PBEsol (partly with r2SCAN force constants) + T-matrix predicts that a Br-for-O substitution (BrO) in beta-Ga2O3 (C2/m, #12) (O position with three nearest neighbors, two of them Ga on octahedral sites, defect charge +1) (remark: not checked against measurements; the defect's scattering is probably a little low; a charged defect's resonance can depend on the cell's size) has a lowest resonant phonon-scattering frequency, sharp or broad, from the scattering phase shifts of 2.3 THz.